DFT results

HSE06 predicts that the (11-20) surface of RuCoCu2Al6 in P3m1 (6.1 Å film) has a density of states within about 0.2 eV of the Fermi energy of 0.418 states/eV per atom.
LDA predicts that orthorhombic Ir$_{2}$Rh in Immm has a density of states within about 0.2 eV of the Fermi energy of 0.991 states/eV per atom and an average band velocity magnitude at E$_{F}$ of 5.552 10⁵ m/s.
PBEsol predicts that the (110) facet of tetragonal Sc$_{5}$Al$_{3}$ in P4/mmm (t$_{film}$ = 8.8 Å) has a density of states within about 0.2 eV of the Fermi energy of 1.319 states/eV per atom.
HSE06 gives the (010) surface of Ba2IrPdIn4 in Amm2 (6.8 Å film) a density of states within about 0.2 eV of the Fermi energy of 0.355 states/eV per atom.
PBEsol gives the (100) surface of TaNi5 in C2/m (3.8 Å film) a density of states within about 0.2 eV of the Fermi energy of 1.524 states/eV per atom.
vdW-DF-cx predicts that the (010) facet of orthorhombic TiNbRu$_{3}$Al in Amm2 (t$_{film}$ = 4.3 Å) has a density of states within about 0.2 eV of the Fermi energy of 0.702 states/eV per atom.
r2SCAN gives the (11-20) surface of IrCo3Ni2 in P3m1 (3.8 Å film) a density of states within about 0.2 eV of the Fermi energy of 0.857 states/eV per atom, a DOS spin polarization near E$_{F}$ of -59.73 % and a largest on-site spin moment of 2.155 μ_B.
LDA predicts that the (001) facet of orthorhombic Zr$_{2}$MoSi$_{6}$ in C222 (t$_{film}$ = 20.0 Å) has a density of states within about 0.2 eV of the Fermi energy of 0.402 states/eV per atom.
SOGGA predicts that the (110) facet of monoclinic Nb$_{4}$W$_{3}$Mo$_{4}$ in C2/m (t$_{film}$ = 13.3 Å) has a density of states within about 0.2 eV of the Fermi energy of 0.719 states/eV per atom.
PBEsol predicts that the (101) facet of tetragonal HfTi$_{2}$Ge$_{2}$ in P4/mbm (t$_{film}$ = 12.2 Å) has a density of states within about 0.2 eV of the Fermi energy of 0.869 states/eV per atom.
LDA gives the (0001) facet of rhombohedral Sc$_{4}$HfAl$_{2}$ in R-3m (t$_{film}$ = 21.8 Å) a density of states within about 0.2 eV of the Fermi energy of 1.288 states/eV per atom.
HISS gives the (110) facet of Heusler TiRu$_{2}$Si (t$_{film}$ = 10.5 Å) a density of states within about 0.2 eV of the Fermi energy of 0.241 states/eV per atom.
LDA predicts that the (100) facet of tetragonal SrAg$_{2}$Al$_{2}$ in I4/mmm (t$_{film}$ = 4.3 Å) (remark: doubtful) has a density of states within about 0.2 eV of the Fermi energy of 0.741 states/eV per atom.
r2SCAN gives the (10-10) surface of CaNi2 in P63/mmc (4.3 Å film) a density of states within about 0.2 eV of the Fermi energy of 0.702 states/eV per atom, a DOS spin polarization near E$_{F}$ of -56.04 % and a largest on-site spin moment of 0.618 μ_B.
OFR2 gives tetragonal In$_{3}$NSb$_{2}$ in I-4m2 a density of states within about 0.2 eV of the Fermi energy of 0.264 states/eV per atom.
r2SCAN predicts that the (10-11) surface of Au3AgSn3 in R-3 (12.9 Å film) has a density of states within about 0.2 eV of the Fermi energy of 0.421 states/eV per atom.
r2SCAN predicts that the (100) surface of CoNi2Al4 in C2/m (8.8 Å film) has a density of states within about 0.2 eV of the Fermi energy of 0.365 states/eV per atom.
PBEsol predicts that the (010) facet of monoclinic La$_{3}$PSe$_{2}$ in C2/m (t$_{film}$ = 6.4 Å) has a density of states within about 0.2 eV of the Fermi energy of 0.396 states/eV per atom.
HSE06 gives the (110) facet of monoclinic Sr$_{4}$Cu$_{2}$Al$_{3}$ in C2/m (t$_{film}$ = 7.8 Å) a density of states within about 0.2 eV of the Fermi energy of 0.663 states/eV per atom.
r2SCAN+SOC predicts that the (10-10) facet of hexagonal Au$_{2}$Cu$_{3}$In in P-62m (t$_{film}$ = 8.5 Å) has a density of states within about 0.2 eV of the Fermi energy of 0.330 states/eV per atom.
mBEEF gives a slab model of the (001) surface of AuAgIn (about 9 Å thick, with copper in place of the outermost gold) (remark: doubtful) a density of states within about 0.2 eV of the Fermi energy of 0.307 states/eV per atom.
LDA predicts that a freestanding sheet of monoclinic NbMoS$_{3}$Se in Pm (4 layers thick) has a density of states within about 0.2 eV of the Fermi energy of 0.589 states/eV per atom.
PBEsol predicts that the (110) surface of MgZr2Rh in P4mm (9.1 Å film) has a density of states within about 0.2 eV of the Fermi energy of 0.848 states/eV per atom.
TM gives the (0001) facet of trigonal Pt$_{7}$Au$_{2}$ in P-31m (t$_{film}$ = 20.6 Å) a density of states within about 0.2 eV of the Fermi energy of 1.380 states/eV per atom.